Ru(0001), with a quarter layer of O in hcp hollows (2×2), surface Ru atom (bonded to H and 9 Ru, and to S of the adsorbate; 1.2 Å below the adsorbate-free surface's top heavy atom) beside the adsorbed product of the step H2S → SH* + H* (H2S dissociates at a bond to H), coverage 0.99 per nm² | r2SCAN on r2SCAN+rVV10 geometries (remark: the product may have lower forms) | initial-state Bader charge of Ru (no core hole) 0.09 e | Ru Bader charge (core-hole state, incl. hole charge) -0.21 e